DFT results

Crystal	Symmetry	Functional	Remark	Result
1L-SnO contacted by zirconium carbide (100)	-	r²SCAN+rVV10	-	unrelaxed work of separation 0.543 J/m²; spacing 3.01 Å; work function of the contact 4.09 eV; change of vacuum level on adding the sheet -0.00816 eV
cubic cadmium sulfide (110)/rhombohedral barium titanate (11-20)	-	r²SCAN+rVV10	-	work of separation 1.15 J/m²; shortest distance across 2.54 Å; interface dipole 1.00 eV
cubic strontium fluoride (111)/cubic gallium arsenide (111)B heterointerface, lattice match 2	-	r²SCAN+rVV10 with HSE06 band edges	-	valence offset (film less substrate) -5.43 eV; conduction offset (film less substrate) 2.33 eV
hexagonal cadmium sulfide (0001)A/trigonal GST(0001)	-	r²SCAN+rVV10	-	work of separation 0.369 J/m²; shortest distance across 3.15 Å; interface dipole 0.669 eV
cubic zinc aluminate (110)/cubic indium phosphide (110)	-	r²SCAN+rVV10	-	work of separation 1.12 J/m²; shortest distance across 2.15 Å; interface dipole 0.00126 eV
indium arsenide (110) contacted by antimony	-	r²SCAN with HSE06 band edges	this method failed a lab check: a barrier's change between two contacts on one III–V crystal; this method failed a lab check: a barrier's change between two nitrides or other such compounds on Si or Ge	electron barrier -0.538 eV; hole barrier 0.787 eV
indium monoselenide (0001) [P6_3/mmc]/rhombohedral Ba3Nb2O8(0001)	-	r²SCAN+rVV10	-	work of separation 0.229 J/m²; shortest distance across 3.42 Å; interface dipole 0.450 eV
Ti14Sn2O3	C2/m, no. 12	DFT (r2SCAN)	-	formation energy -1.1 eV per atom
film of hexagonal Sc5Si3(10-10) on tetragonal barium titanate (110)	-	r²SCAN+rVV10 with HSE06 band edges	this method failed a lab check: a barrier's change between two metals on one substrate	electron barrier 0.0416 eV; hole barrier 3.24 eV
a-ZrO2 with an IrSr overlayer	-	DFT (r2SCAN)	a learned potential made the glass; this method failed a lab check: effective work function on HfO₂	effective work function 3.60 eV
Tl6PbCd9Te6F14	I-4m2, no. 119	r²SCAN+rVV10	-	volume 23 Å³ per atom
In0.625Al0.25Ga0.125As/AlAsSb (43.75% Sb), (001) orientation, at the in-plane lattice constant of InP	-	HSE06+SOC	-	electron barrier from the first layer into the second 0.639 eV; hole barrier from the first layer into the second -0.0109 eV; calculated first layer's gap 0.924 eV; calculated second layer's gap 1.55 eV
La2Zr2Cu2O	I4/mmm	BEEF-vdW	-	formation energy -0.9 eV per atom
TaVB3	Cmcm, no. 63	DFT (r2SCAN)	-	net magnetic moment 0.0 μB per atom
cubic lithium bromide (100)/orthorhombic scandium(III) sulfide (001)	-	r²SCAN+rVV10	-	work of separation 0.513 J/m²; shortest distance across 2.41 Å; interface dipole -0.294 eV
iridium(001) in contact with Ti-terminated lead titanate (100)	-	r²SCAN+rVV10	-	spacing 1.71 Å
Hf3P	I-4	DFT (r2SCAN)	-	volume 19 Å³ per atom
orthorhombic zinc chloride (110)/orthorhombic zinc silicon nitride (100) heterointerface	-	r²SCAN+rVV10 with HSE06 band edges	-	valence offset (film less substrate) -1.53 eV; conduction offset (film less substrate) -0.840 eV
P-3m1 La2O3(0001) on Fd-3m Ge(111)	-	r²SCAN+rVV10	-	work of separation 0.347 J/m²; shortest distance across 1.90 Å; interface dipole -2.73 eV
B2 PrCd(100)/cubic calcium oxide (100)	-	r²SCAN+rVV10	-	shortest distance across 2.71 Å; interface dipole 2.16 eV
face-centered cubic platinum(111)/cubic ZrRh3(111)	-	r²SCAN+rVV10	-	work of separation 5.04 J/m²; shortest distance across 2.73 Å; contact potential 1.34 eV
B1 magnesium oxide (100)/cubic calcium telluride (100) heterointerface	-	r²SCAN+rVV10 with HSE06 band edges	-	valence offset (film less substrate) -2.49 eV; conduction offset (film less substrate) 2.18 eV
2D heterostructure zirconium disulfide/PtSeTe	-	r²SCAN+rVV10	unreliable, as it has next to no gap	binding energy 14.8 meV/Å²; spacing 3.50 Å; interface dipole 0.347 eV
trigonal magnesium chloride (0001)/orthorhombic calcium bromide (110) heterointerface	-	r²SCAN+rVV10 with HSE06 band edges	-	valence offset (film less substrate) -0.800 eV; conduction offset (film less substrate) 0.316 eV